Calculated properties

compound & system & method & remark & transition level above valence band of monolayer MoS2 (0/-1) [eV] \\
\hline
a Mo vacancy near the interface of amorphous HfO2 on monolayer MoS2 & 3.1 Å into the monolayer MoS2 from interface 2, at a site bonded to 6 S & TASK & one site in one model; a metastable level in HSE06; the carrier is trapped on other atoms nearby; the same calculation in HSE06 missed its lab check & 0.85 \\